First-principles data

stannite CuZn2GaS4; r2SCAN+rVV10; formation energy per atom -0.8 eV per atom